Calculated properties

[r2SCAN] CaCoZn3 (space group Cmcm): formation energy = -0.15 eV per atom
[r2SCAN] CoTi4Sb2 (space group I4/mcm): formation energy = -0.50 eV per atom
[r2SCAN] HfTiMoPd (space group P4mm): volume = 16.9 Å³ per atom
[r2SCAN] Au3AsS3 (space group R3c): electron density of states mass = 0.68 m_e, effective density of conduction states at 300 K = 1.4e+19 per cm³, distance to the next conduction band = 0.47 eV, hole mass = 1.4 m_e, hole density of states mass = 1.2 m_e, effective density of valence states at 300 K = 3.5e+19 per cm³
[r2SCAN] In3MgY6 (space group P21/m): net magnetic moment = 0.00 μB per atom
[r2SCAN+rVV10] C4H2O4N2 (space group P21/c): elastic constant (C46) = 5.5 GPa
[r2SCAN] InPd4Sc2Y (space group R-3m): elastic constant (C11) = 166 GPa, elastic constant (C12) = 96.2 GPa, elastic constant (C13) = 87.9 GPa, elastic constant (C33) = 158 GPa, elastic constant (C44) = 30.1 GPa, elastic constant (C14) = -7.4 GPa
[r2SCAN] PtNiFeTa (space group Pmmm): unscreened plasma energy of free electrons = 3.43 eV, least unscreened plasma energy over polarisations = 2.39 eV, lowest plasmon = 16.05 eV, sunlight absorbed by an opaque piece = 40 %, daylight through a 10 nm film = 15 %, width of hyperbolic range = 0.00 eV